Computed values

According to r²SCAN+rVV10, the (105) surface of Ta<sub>2</sub>Mo in #139 has a work function of 4.42 eV.
According to PBEsol, the (11-20) surface of Ni2Ga2Ge in P-3m1 (no spin) has a work function of 4.68 eV.
According to PBEsol, the (041) surface of Hf3Co in Cmcm (no spin) has a work function of 3.70 eV.
At the r²SCAN+rVV10 level, the (100) surface of half-Heusler LuPdBi in F-43m shows a work function of 3.62 eV.
According to r2SCAN, the (001) surface of tetragonal yttrium dicarbide has a work function of 4.22 eV.
At the r²SCAN+rVV10 level, the (111) surface of K<sub>3</sub>Bi<sub>2</sub> in #15 shows a work function of 2.13 eV.
At the r²SCAN+rVV10 level, the (112) surface of Mg5Pd3 in I4/mcm shows a work function of 3.57 eV.
At the r2SCAN level, the (10-10) surface of YPt<sub>2</sub>In in #194 shows a work function of 3.95 eV.
According to r²SCAN+rVV10, the (021) surface of γ-MoNi<sub>3</sub> (no spin) has a work function of 4.98 eV.
According to PBEsol, the (411) surface of Zr4TaAl3 in I4/mcm has a work function of 3.96 eV.
According to r2SCAN, the (10-1) surface of Ti<sub>2</sub>CuSi<sub>2</sub> in #12 has a work function of 3.89 eV.
According to r2SCAN, the (312) surface of tetragonal dimanganese boride in #140 has a work function of 4.43 eV.
According to r2SCAN, the (010) surface of Mn8CoNi9Al18 in C2/m has a work function of 4.65 eV.
According to PBEsol, the (113) surface of BaMg4Si3 in P4/mmm has a work function of 3.56 eV.
At the r2SCAN level, the (11-20) surface of CePd2Ga3 in P6/mmm shows a work function of 4.01 eV.
At the r2SCAN level, the (001) surface of Fe<sub>2</sub>Ni<sub>5</sub>Ga in #69 shows a work function of 4.65 eV.
According to r2SCAN, the (102) surface of NbCuSi<sub>2</sub> in #129 has a work function of 4.54 eV.
According to r2SCAN, the (110) surface of W3Re in Pm-3n has a work function of 4.67 eV.
At the r2SCAN level, the (11-3) surface of BaPd<sub>3</sub>Bi<sub>2</sub> in #12 shows a work function of 3.81 eV.
At the r2SCAN level, the (10-12) surface of Sc<sub>3</sub>Zr<sub>2</sub>Sb<sub>3</sub> in #193 shows a work function of 3.65 eV.
At the r2SCAN level, the (105) surface of Nb<sub>2</sub>Mo in #139 shows a work function of 4.14 eV.
According to r²SCAN+rVV10, the (111) surface of TaNiB in #63 (no spin) has a work function of 4.71 eV.
At the r2SCAN level, the (10-11) surface of Sc<sub>3</sub>Fe<sub>7</sub>B<sub>2</sub> in #166 shows a work function of 3.37 eV.
At the r2SCAN level, the (10-12) surface of Sc<sub>4</sub>SnN<sub>3</sub> in #194 shows a work function of 3.08 eV.
According to r2SCAN, the (116) surface of ZrPd<sub>2</sub>Al<sub>5</sub> in #139 has a work function of 4.27 eV.
According to LDA, the (0001) surface of C40 niobium disilicide has a work function of 4.25 eV. As measured, NbSi2 (P6222) has a work function of 4.34 eV.
According to r2SCAN, the (221) surface of RuSn in #221 has a work function of 4.53 eV.
According to r2SCAN, the (112) surface of SrPdCd2 in Cmcm has a work function of 3.18 eV.
At the r2SCAN level, the (211) surface of Hf<sub>2</sub>ZrSi<sub>2</sub> in #127 shows a work function of 3.78 eV.
According to r2SCAN, the (20-21) surface of IrSb in #194 has a work function of 4.65 eV.
At the r2SCAN level, the (131) surface of Nb<sub>3</sub>GaSi in #65 shows a work function of 4.20 eV.
At the r2SCAN level, the (101) surface of MnIrSi in #62 shows a work function of 4.33 eV.